Ag5Al7 (Pm, no. 6), neutral aluminum monovacancy (VAl) (site 1 of 5), 24-atom cell, Al-rich / r2SCAN / formation energy: 0.53 eV
CMo4N4Ta (P3m1, no. 156), neutral molybdenum monovacancy (VMo) (site 4 of 4), 40-atom cell / r2SCAN / mean outward shift of the defect site's first shell of neighbours: 0.055 Å / largest shift of a host atom: 0.135 Å
Ni3Sn-type AlLa3 (P6_3/mmc, no. 194), (0001) surface plane, 8.1 Å film / HSE06 / calculated band gap: 0.00 eV; vs experiment: bulk AlLa3 (P63/mmc): band gap = 0 eV (a metal, no gap)
Pd5Se4 (P21/c) / PET-OMAD-S (machine-learned potential) (remark: without LO-TO splitting) / highest zone-center phonon frequency: 243 cm-1